{"compound": "Pb₂ZrSnO₆", "space_group": "P4/mmm, No. 123", "method": "TASK", "remark": "doubtful", "direction-averaged hole mass mh (harmonic mean) [m_0]": 1.634}
{"compound": "Hf₃O", "space_group": "P-31c, No. 163", "method": "MN12-SX", "calculated Eg [eV]": 0.00}
{"compound": "Hf₃ZrN₄O₂", "space_group": "Amm2, No. 38", "method": "MACE-MPA-0 (machine-learned potential)", "formation energy per atom [eV per atom]": -2.26}
{"compound": "Zr₂FeSi₂", "space_group": "C2/m, No. 12", "method": "r2SCAN meta-GGA", "a-axis lattice constant [Å]": 9.867, "unit-cell parameter b [Å]": 3.902, "c-axis length [Å]": 9.465, "calculated density [g/cm3]": 6.115, "nearest-neighbor distance averaged over all atoms [Å]": 2.460, "conventional unit cell angle β [degrees]": 118.6}